DFT results

According to PBEsol, V substituting for Cr in CrMnSb2 (Pnnm) (25% V) has a lattice parameter a of 5.583 Å, a cell parameter along the b axis of 6.921 Å, a unit cell dimension c of 3.964 Å, a ⟨d⟩ from the doped site to its 8 NNs of 2.721 Å and a relative change in mean atomic volume of 1.019 %.